When Zn2InCr3S8 in R-3m is calculated with DFT (r2SCAN), the distance to the next valence band of its spin is 0.00 eV.

We ran DFT (r2SCAN) on strontium digallide in Imma and found that its unscreened plasma energy of free electrons is 2.68 eV, its least unscreened plasma energy over polarisations is 2.29 eV, its lowest plasmon is 12.42 eV, its sunlight absorbed by an opaque piece is 43 %, its daylight through a 10 nm film is 13 % and its width of hyperbolic range is 0.00 eV.

We ran r2SCAN+rVV10 on C10H12Br4Cl2CuN2O in P-1 and found that its electrons per atom (filled shells, C 2p) is 2.6, its band centre from the valence band top (filled shells, C 2p) is -5.69 eV, its electrons per atom (filled shells, O 2p) is 5.0, its band centre from the valence band top (filled shells, O 2p) is -4.55 eV, its electrons per atom (filled shells, Br 4p) is 5.6 and its band centre from the valence band top (filled shells, Br 4p) is -1.39 eV.

We ran r2SCAN+rVV10 on Cs2NaEuBr6 in Fm-3m and found that its calculated least direct gap is 0.32 eV.

We ran DFT (r2SCAN) on Mn2Ti3S8 in C2/m and found that its electrons per atom (filled shells, Mn 3d) is 5.3, its band centre from the valence band top (filled shells, Mn 3d) is -3.19 eV, its electrons per atom (filled shells, Ti 3d) is 2.6, its band centre from the valence band top (filled shells, Ti 3d) is -3.38 eV, its electrons per atom (filled shells, S 3p) is 4.7 and its band centre from the valence band top (filled shells, S 3p) is -3.31 eV.

When Rh5Sn in Cmmm is calculated with DFT (r2SCAN), the elastic constant (C11) is 345 GPa, the elastic constant (C12) is 194 GPa, the elastic constant (C13) is 189 GPa, the elastic constant (C22) is 329 GPa, the elastic constant (C23) is 190 GPa and the elastic constant (C33) is 343 GPa.

When Na2Rh2GeS6 in C2/m is calculated with r2SCAN shifted to the HSE06 gap, the onset of direct absorption at 1 per μm is 2.77 eV, the calculated onset above band gap is 0.14 eV, the onset of direct absorption at 10 per μm is 2.86 eV, the direct absorption at 589 nm is 0.00 per μm and the efficiency of an ideal solar cell 0.5 μm thick by direct absorption is 7.0 %.

When CsRbAuF6 in Cm is calculated with DFT (r2SCAN), the sizes of spin moments (with spin-orbit coupling, Au) is 0.39 μB.